Simulation summary

At the optB88-vdW//rev-vdW-DF2 level, the reaction Al(CH3CH(CH2)CH3)3(g) + RhH(PF3)4(g) → RhAl(s) + 3 CH3C(CH2)CH3(g) + 4 PF3(g) + 2 H2(g) (remark: this method missed its lab check, putting depositions too far uphill) shows an electronic reaction energy of 1.92 eV, a reaction free energy with each gas at 1 bar (200 °C) of -3.74 eV, a reaction free energy with each gas at 1 bar (300 °C) of -4.77 eV and a reaction free energy with each gas at 1 bar (400 °C) of -5.80 eV.

According to r2SCAN+rVV10//rev-vdW-DF2, the reaction Ir(acac)3(g) + SiH2Cl2(g) → IrSi(s) + 3/2 CH3CHCH2(g) + 3 CH2CO(g) + 3/2 C2H4(g) + 3/2 CO2(g) + 2 HCl(g) (acac: acetylacetonate) (remark: this method missed its lab check, putting depositions too far uphill) has an electronic reaction energy of 5.75 eV, a reaction free energy with each gas at 1 bar (200 °C) of -0.74 eV, a reaction free energy with each gas at 1 bar (300 °C) of -1.95 eV and a reaction free energy with each gas at 1 bar (400 °C) of -3.15 eV.

According to rev-vdW-DF2, the reaction MoO2I2(g) + 2 NH3(g) → Mo(s) + N2(g) + 2 H2O(g) + 2 HI(g) (remark: this method missed its lab check, putting depositions too far uphill) has an electronic reaction energy of 2.26 eV, a reaction free energy with each gas at 1 bar (200 °C) of 0.72 eV, a reaction free energy with each gas at 1 bar (300 °C) of 0.46 eV and a reaction free energy with each gas at 1 bar (400 °C) of 0.20 eV.

According to RPBE//rev-vdW-DF2, the reaction Ir(EtCp)(chd)(g) + 13 NH3(g) → Ir(s) + 13 HCN(g) + 43/2 H2(g) (chd: 1,3-cyclohexadiene) (remark: this method missed its lab check, putting depositions too far uphill) has an electronic reaction energy of 25.74 eV, a reaction free energy with each gas at 1 bar (200 °C) of 7.50 eV, a reaction free energy with each gas at 1 bar (300 °C) of 4.74 eV and a reaction free energy with each gas at 1 bar (400 °C) of 1.92 eV.

According to r2SCAN+rVV10//rev-vdW-DF2, the reaction Ru(acac)2(CO)2(g) + 3/2 [Al(N(CH3)2)3]2(g) → RuAl(s) + 2 Al(N(CH3)2)2(acac)(g) + 5 CH3NCH2(g) + 2 CO(g) + 5/2 H2(g) (acac: acetylacetonate) (remark: this method missed its lab check, putting depositions too far uphill) has an electronic reaction energy of 7.78 eV, a reaction free energy with each gas at 1 bar (200 °C) of -0.21 eV, a reaction free energy with each gas at 1 bar (300 °C) of -1.64 eV and a reaction free energy with each gas at 1 bar (400 °C) of -3.07 eV.

At the rev-vdW-DF2 level, the reaction RuCl2(CO)3(g) + 3/2 O2(g) → Ru(s) + 3 CO2(g) + Cl2(g) (remark: this method missed its lab check, putting depositions too far uphill) shows an electronic reaction energy of -5.63 eV, a reaction free energy with each gas at 1 bar (200 °C) of -6.20 eV, a reaction free energy with each gas at 1 bar (300 °C) of -6.33 eV and a reaction free energy with each gas at 1 bar (400 °C) of -6.45 eV.

At the optB88-vdW//rev-vdW-DF2 level, the reaction Ni(EtCp)2(g) + 2/3 Si3H8(g) → NiSi2(s) + 2 cyclo[C(CCH2)CHCHCHCH](g) + 17/3 H2(g) (remark: this method missed its lab check, putting depositions too far uphill) shows an electronic reaction energy of 3.87 eV, a reaction free energy with each gas at 1 bar (200 °C) of -0.52 eV, a reaction free energy with each gas at 1 bar (300 °C) of -1.26 eV and a reaction free energy with each gas at 1 bar (400 °C) of -2.00 eV.

At the rev-vdW-DF2 level, the reaction Rh(C2H4)2(acac)(g) + 3 Zn(C2H5)2(g) → Rh(s) + 3 Zn(g) + 19/2 C2H4(g) + 2 CO(g) + 7/2 H2(g) (acac: acetylacetonate) (remark: this method missed its lab check, putting depositions too far uphill) shows an electronic reaction energy of 9.85 eV, a reaction free energy with each gas at 1 bar (200 °C) of -0.50 eV, a reaction free energy with each gas at 1 bar (300 °C) of -2.38 eV and a reaction free energy with each gas at 1 bar (400 °C) of -4.25 eV.

According to rev-vdW-DF2, the reaction Sc(acac)3(g) + 3 [AlCl3]2(g) + 6 H2(g) → Al3Sc(s) + 3 Al(acac)Cl2(g) + 12 HCl(g) (acac: acetylacetonate) (remark: this method missed its lab check, putting depositions too far uphill) has an electronic reaction energy of 13.11 eV, a reaction free energy with each gas at 1 bar (200 °C) of 9.49 eV, a reaction free energy with each gas at 1 bar (300 °C) of 8.75 eV and a reaction free energy with each gas at 1 bar (400 °C) of 8.03 eV.

According to RPBE//rev-vdW-DF2, NiSi deposition via Ni(PF3)4(g) + SiH4(g) → NiSi(s) + 4 PF3(g) + 2 H2(g) (remark: this method missed its lab check, putting depositions too far uphill) has an electronic reaction energy of 0.52 eV, a reaction free energy with each gas at 1 bar (200 °C) of -2.50 eV, a reaction free energy with each gas at 1 bar (300 °C) of -3.07 eV and a reaction free energy with each gas at 1 bar (400 °C) of -3.62 eV.

According to optB88-vdW//rev-vdW-DF2, the reaction Pt(CH3)3Cp(g) + 5/2 SiH2Cl2(g) → PtSi(s) + CpH(g) + 3/2 SiCl2(g) + 3/2 C2H4(g) + 5/2 H2(g) + 2 HCl(g) (remark: this method missed its lab check, putting depositions too far uphill) has an electronic reaction energy of 2.52 eV, a reaction free energy with each gas at 1 bar (200 °C) of -0.98 eV, a reaction free energy with each gas at 1 bar (300 °C) of -1.61 eV and a reaction free energy with each gas at 1 bar (400 °C) of -2.25 eV.

According to r2SCAN+rVV10//rev-vdW-DF2, the reaction CoCp(CO)2(g) + 5/2 H2(g) → Co(s) + CH3CHCH2(g) + C2H4(g) + 2 CO(g) (remark: this method missed its lab check, putting depositions too far uphill) has an electronic reaction energy of 0.70 eV, a reaction free energy with each gas at 1 bar (200 °C) of 0.21 eV, a reaction free energy with each gas at 1 bar (300 °C) of 0.05 eV and a reaction free energy with each gas at 1 bar (400 °C) of -0.10 eV.

According to rev-vdW-DF2, the reaction Ta(CH3)3Cl2(g) + 5 AlI3(g) → Ta(s) + 3 Al(CH3)I2(g) + 2 AlClI2(g) + 5/2 I2(g) (remark: this method missed its lab check, putting depositions too far uphill) has an electronic reaction energy of 3.25 eV, a reaction free energy with each gas at 1 bar (200 °C) of 2.11 eV, a reaction free energy with each gas at 1 bar (300 °C) of 1.87 eV and a reaction free energy with each gas at 1 bar (400 °C) of 1.64 eV.

According to r2SCAN+rVV10//rev-vdW-DF2, the reaction 2 Ru(dmbd)(CO)3(g) + 3 SiH3N(CH3)2(g) → Ru2Si3(s) + 3 CH3NCH2(g) + 6 C2H2(g) + 6 CO(g) + 10 H2(g) (dmbd: 2,3-dimethylbutadiene) (remark: this method missed its lab check, putting depositions too far uphill) has an electronic reaction energy of 23.82 eV, a reaction free energy with each gas at 1 bar (200 °C) of 8.26 eV, a reaction free energy with each gas at 1 bar (300 °C) of 5.52 eV and a reaction free energy with each gas at 1 bar (400 °C) of 2.77 eV.

According to optB88-vdW//rev-vdW-DF2, the reaction Ru(Me-amd)2(CO)2(g) + 6 AlH3(N(CH3)3)(g) → RuAl6(s) + 6 N(CH3)3(g) + 2 CH3CHNCH3(g) + CH3NCH2(g) + 2 CO(g) + 7 H2(g) + NH3(g) (Me-amd: N,N'-dimethylacetamidinate) (remark: this method missed its lab check, putting depositions too far uphill) has an electronic reaction energy of 1.47 eV, a reaction free energy with each gas at 1 bar (200 °C) of -6.26 eV, a reaction free energy with each gas at 1 bar (300 °C) of -7.80 eV and a reaction free energy with each gas at 1 bar (400 °C) of -9.33 eV.

According to rev-vdW-DF2, the reaction WCl6(g) + 5 SiH3CH3(g) → WSi2(s) + 3 SiCl2(g) + 15/2 H2(g) + 5 CH3(g) (remark: this method missed its lab check, putting depositions too far uphill) has an electronic reaction energy of 10.40 eV, a reaction free energy with each gas at 1 bar (200 °C) of 3.38 eV, a reaction free energy with each gas at 1 bar (300 °C) of 2.11 eV and a reaction free energy with each gas at 1 bar (400 °C) of 0.84 eV.

At the RPBE//rev-vdW-DF2 level, the reaction MoCl5(g) + 13/4 SiH2I2(g) → MoSi2(s) + 5/4 SiCl4(g) + 13/2 HI(g) (remark: this method missed its lab check, putting depositions too far uphill) shows an electronic reaction energy of -0.36 eV, a reaction free energy with each gas at 1 bar (200 °C) of -2.34 eV, a reaction free energy with each gas at 1 bar (300 °C) of -2.69 eV and a reaction free energy with each gas at 1 bar (400 °C) of -3.04 eV.

According to rev-vdW-DF2, the reaction Ir(acac)3(g) + 5 AlH(CH3)2(g) → IrAl(s) + 4 AlH2(CH3)(g) + 3 CH2CCHCCH(g) + 6 CO(g) + 12 H2(g) (acac: acetylacetonate) (remark: this method missed its lab check, putting depositions too far uphill) has an electronic reaction energy of 22.85 eV, a reaction free energy with each gas at 1 bar (200 °C) of 6.94 eV, a reaction free energy with each gas at 1 bar (300 °C) of 4.30 eV and a reaction free energy with each gas at 1 bar (400 °C) of 1.66 eV.